Calculations on a 2% biaxially compression-strained free-standing 2H-WS2 monolayer carrying a single Ti adatom with HSE06 hybrid DFT (remark: the same atoms are lower as another defect; not checked against measurements) yield a neutral formation energy referenced to hcp Ti of 2.90 eV.

With HSE06 on r²SCAN geometries, we obtain for Ca dissolved interstitially in a-SiCN:H with 21% H (energetically preferred site of each cell, arithmetic mean over cells) (remark: not checked against measurements; the glass is a bond-switching model; the guest binds to a flaw of the glass in some cells; a charge between them is left out, as it didn't stay on the guest) a (2+/0) transition level above the valence band of 1.30 eV.

With HSE06 hybrid DFT, we obtain for a vanadium-for-La substitution in hexagonal lanthanum oxide [P-3m1] (charge +1, spin 1/2, about Cs symmetry, nucleus: V with 4 O at 1.77 to 1.86 Å, part of the defect and with the most spin) (remark: not checked against measurements) a ⁵¹V quadrupolar coupling constant of 7.65 MHz and an electric field gradient asymmetry parameter of 0.36.

Calculations on the reaction H2 → H* + H* (dissociative adsorption) on bare cubic TaN(100), distorted (surface cell area 1.54 nm²) with rev-vdW-DF2//r²SCAN+rVV10 (remark: not checked against measurements; its electronic state is in doubt; other bonds change too; the ideal slab's distortion is peculiar to this cell) yield an energy of adsorption before reaction, with negative values for bound states of -0.10 eV and an energy of reaction, from isolated reactants to product of -0.91 eV.

With r²SCAN+rVV10, we obtain for a 6-layer stack of BN in Ab Bc Ca Ab Ca Ab stacking (stacking listed bottom to top, anions in uppercase) (remark: not checked against measurements) an average electrostatic potential at the atoms of layer 5 relative to those of layer 4 (layers numbered from the bottom) of -118.9 mV, a number of electrons transferred per unit area from layer 4 to layer 5 above it of 3.29 ×10¹² cm⁻², an average electrostatic potential at the atoms of layer 6 relative to those of layer 5 (layers numbered from the bottom) of 90.2 mV and a number of electrons transferred per unit area from layer 5 to layer 6 above it of -2.99 ×10¹² cm⁻².

Calculations on the band of the rock of CH2 bonded to C and two Ru (the 3rd highest in wavenumber of 3 such; one mode per cell) at the reacting site after the step Et* → CH2=CH2* + H* (earlier: Et is adsorbed alone) on bare ruthenium (0001) substrate (1.0 nm² supercell) with DFT (PBEsol) (remark: not checked against measurements; the product may have lower forms) yield an IR intensity per cell with the field normal to the surface of 1.6 km/mol.

Calculations on a substrate-free layer, 2.27 nm thick, parallel to the (110) plane of MoSi2 (molybdenum disilicide) [I4/mmm] (10-atomic-layer-thick film) with PBEsol on rescaled r²SCAN geometries (remark: not checked against measurements) yield an energy ΔE above the bulk crystalline phase (T = 0 K) of 0.180 eV per atom and an energy relative to bulk, normalised to the nominal surface area (T = 0 K) of 2.45 J/m2.

Calculations on an O atom (bonded to 3 Ga; 3.56 Å from the defect) at an O vacancy (charge +2; the missing O was bonded to 1 In and 2 Ga; nearest metals Ga at 2.1 Å, Ga at 2.3 Å, In at 2.4 Å, Ga at 3.1 Å and Ga at 3.2 Å) in amorphous oxide of In and Ga in the atomic ratio 1:5 with HSE06 on r²SCAN geometries (remark: such values missed their lab check; a learned potential made the glass; includes a lasting rearrangement of the glass) yield a ¹⁷O quadrupolar coupling constant C_Q of 5.92 MHz.

Calculations on the ligand transfer O* + POCl3 → O-POCl2* + Cl*, which hands Cl to a top Zn atom (originally bonded to 3 O) on bare wurtzite ZnO(10-10) (1.34 nm² cell) with transition-state theory on r²SCAN+rVV10 (remark: not checked against measurements) yield a common logarithm of the elementary-step rate constant in s⁻¹ at 150 °C, referenced to the adsorbed state of 9.6, a common logarithm of the elementary-step rate constant in s⁻¹ at 250 °C, referenced to the adsorbed state of 10.0 and a common logarithm of the elementary-step rate constant in s⁻¹ at 350 °C, referenced to the adsorbed state of 10.3.

With optB86b-vdW on r²SCAN geometries, we obtain for a vanadium-for-W substitution in WSi2 (tungsten disilicide) [I4/mmm] (rich limits from the elemental reference phases or the onset of spontaneous vacancy formation, neglecting secondary compound phases) (remark: not checked against measurements; may not be converged with the cell's size) a V impurity formation energy in the W-rich limit, referenced to bulk V of -0.47 eV and a V impurity formation energy in the Si-rich limit, referenced to bulk V of -1.39 eV.

Calculations on Ni on Al's site in wurtzite AlN [P63mc] (charge -1, spin 1, about Cs symmetry, nucleus: Al with 4 N at 1.85 to 1.92 Å, 3.06 Å from the atom with the most spin) with r²SCAN on HSE06 geometries (remark: the isotropic part lacks core polarization) yield a ²⁷Al Fermi contact coupling A_iso of -2.37 MHz and a ²⁷Al anisotropic hyperfine constant b (A∥ = a + 2b) of 0.52 MHz.

With r2SCAN meta-GGA, we obtain for F transport along the Σ7 symmetric tilt grain boundary of fcc Rh (boundary plane (321), tilt axis [-111]) (remark: this method missed its lab check) a diffusion activation energy along [-111], including any defect formation of 1.23 eV, a diffusion activation energy along [1-45], including any defect formation of 1.81 eV, an activation energy in the easiest direction minus the bulk value of -1.23 eV and a lowest grain-boundary diffusion activation energy relative to bulk, including the segregation energy of -2.62 eV.

With RPBE//r²SCAN+rVV10, we obtain for the reaction Cd* + 2 F* + H2(g) → Cd vacancy + CdHF(g) + HF(g) at a top Cd atom (originally bonded to 7 F) on CdF2(111) (surface unit cell of 1.50 nm²) (remark: r2SCAN+rVV10 missed its lab check on which materials etch) a total reaction energy per atom removed of 2.34 eV.

With r2SCAN meta-GGA, we obtain for the Cl-As pair (Cl_C–As_Si) in 4H-silicon carbide (on the hexagonal C and hexagonal Si sites, magnetic moment 0 μB in the +2 charge state and 1 μB in the +1 state, metastable configuration at charge +2) (remark: depends on the cell's size; this method missed its lab check) a (2+/+) double donor level above the valence band of 1.75 eV and a (2+/+) double donor level below the conduction band of 0.86 eV.

With r²SCAN+rVV10, we obtain for the reaction Si-N + HCl → Si-Cl + H-N of one molecule with one Si-N bond in amorphous-phase Si2N2O (cleavage of one 1.73 Å bond selected for a low-lying TS, attacked Si coordinated to 1 O and 3 N, departing N to 3 Si at 93° and 156° relative to the cleaved bond) (remark: barely checked against measurements; a learned potential made the glass; probably about 0.2 eV too low, to judge by coupled cluster on molecules; the attacked bond doesn't fully break; a higher saddle may lie on the way) a ΔE‡ (relative to the separated gas molecule and glass) of 0.91 eV and an E_a (from the molecule's lowest state next to the bond) of 0.65 eV.

With r²SCAN ΔSCF, we obtain for an O atom (bonded to 2 W at 2.03 to 2.45 Å and 2 Hf at 2.12 to 2.35 Å; 2.4 Å from the defect's centre; 1.7 Å into the orthorhombic Hf0.5Zr0.5O2 from the electrode's outer plane that the polarization points away from) at interstitial H (0.9 Å outside the electrode's outer plane that the polarization points away from) in a stack of orthorhombic Hf0.5Zr0.5O2 capacitor with W(001) electrodes and 6.0 excess oxygen atoms per nm² (remark: atoms' shifts narrowly missed their lab check; one small model of the interface; the stack has a lower, rebuilt form; the oxide's binding energies are probably too high) a Fermi-level-referenced O 1s binding energy (calibrated with one measured line) of 530.02 eV.

Calculations on the gas-phase dissociation IrCp(CO)(thf)⁺ → Ir(CO)(thf)⁺ + Cp (thf: tetrahydrofuran) with ωB97M-V//ωB97X-D3(BJ) (remark: not checked against measurements) yield a dissociation energy D_0 of 4.17 eV.

With RPBE//r²SCAN+rVV10, we obtain for the reaction BH2* + H* → BH* + H2(g) (elimination from an adsorbed fragment; the group's H leaves with the other site's H) at two bonded surface atoms (Ge-BH2 and Ge-H) on otherwise H-covered Si(110) (1.25 nm² cell) (remark: not checked against measurements) an E(separated products) − E(initial state) of 1.17 eV.

Calculations on an ordered monolayer of the carboxylic acid C7H5F9O2 (R-COOH → RCOO* + ½ H2, R = 1H,1H,2H,2H-perfluorohexyl) on adsorbate-free Ta(110) surface with r²SCAN+rVV10 on rev-vdW-DF2 geometries (remark: this kind of calculation missed its lab check; at one density or more, a carboxylate has bent over, and binds through its carbon too) yield a SAM packing density with the lowest energy per adsorbate (2.61 vs 3.26 vs 3.72) of 3.26 molecules/nm².

Calculations on a La-for-Nb substitution in NbC (niobium carbide) [Fm-3m] with RPBE on r²SCAN geometries (remark: not checked against measurements; the ideal crystal is unstable in this method; may not be converged with the cell's size) yield a solution energy of La relative to bulk La and bulk Nb of 3.88 eV.

Calculations on an In atom (bonded to 5 O; 3.72 Å from the defect) at interstitial H (charge -1; as a hydroxyl; nearest metals Zn at 2.2 Å, In at 2.3 Å, In at 2.6 Å, In at 2.8 Å and In at 3.4 Å) in amorphous oxide of In and Zn in the atomic ratio 5:1 with r2SCAN meta-GGA (remark: such values missed their lab check, which had only other elements; a learned potential made the glass; it may ionize in a larger cell; metals trap two of the electrons, and in HSE06 such forms are almost never as stable as charge +1) yield a C_Q (e²qQ/h) of ¹¹⁵In of 258 MHz and a quadrupolar asymmetry parameter η_Q of 0.74.

Calculations on a C atom (in C2H6In; bonded to 3 H and In; one of 2 alike) of the adsorbed product of the step InMe3 → InMe2* + Me* on bare Cu(111) slab (adsorption density 1.14 nm⁻²) with r²SCAN ΔSCF on r²SCAN+rVV10 geometries (remark: not checked against measurements; the product may have lower forms) yield a C 1s CLS (ref.: C bonded to 3 H and In in InMe3 gas, WF of adsorbate-free surface added) of -1.46 eV, an initial-state part of the C 1s shift (relative to C bonded to 3 H and In in gaseous InMe3, after adding the adsorbate-free surface's work function) of 0.72 eV and a final-state (screening) part of the C 1s shift (relative to C bonded to 3 H and In in gaseous InMe3, after adding the adsorbate-free surface's work function) of -2.18 eV.

Calculations on Al(iPr-amd)Cl adsorbed on Al-terminated Ni2Al3(10-11) (iPr-amd: N,N'-diisopropylacetamidinate) with rev-vdW-DF2 (remark: this method missed its lab check) yield a formation energy relative to Al(s), CH4(g), NH3(g), HCl(g) and H2(g) of 2.47 eV.

With r²SCAN ΔSCF, we obtain for a Ga atom (with a share of the trapped electrons; neighbours O at 1.88, 1.90 and 1.91 Å; nearest metal In at 2.68 Å; 1.76 Å from the defect) at an O vacancy (charge 0; the missing O was bonded to 1 In, 2 Ga and 1 Zn; nearest metals Ga at 1.8 Å, In at 1.8 Å, Zn at 2.5 Å, Ga at 2.5 Å and Ga at 3.5 Å) in amorphous indium gallium zinc oxide with an atomic ratio of In:Ga:Zn = 3:2:1 (remark: not checked against measurements; a learned potential made the glass) a Ga 2p XPS binding energy shift vs. the mean over Ga atoms in the defect-free film of -0.16 eV.